DFT (r2SCAN) run on low-density non-crystalline InGaZnO4 (mass density 5.24 g/cm³), 96 O atoms, pristine, quenched model 8 (remark: such values missed their lab check; a learned potential made the glass) finished: avg. ¹⁷O QCC magnitude (C_Q, all sites) = 4.10 MHz, mean absolute ¹⁷O quadrupolar coupling constant C_Q over the 68 sites coordinated by 3 metal atoms = 4.86 MHz, mean absolute ¹⁷O quadrupolar coupling constant C_Q over the 28 sites coordinated by 4 metal atoms = 2.25 MHz